Calculated properties

* RbCuHfS3 (space group Cmcm): r2SCAN energy to release solid elemental sulfur 1.71 eV per S atom, mass of sulfur liberated in step 1 relative to initial sample mass 5.0 %